DFT results

With r²SCAN, we obtain for monoclinic CsHS2O6F2 [C2/c] an average QTAIM charge of Cs of 0.95 e, an average QTAIM charge of H of 0.68 e, an average QTAIM charge of S of 4.05 e, an average QTAIM charge of O of -1.38 e and an average QTAIM charge of F of -0.73 e.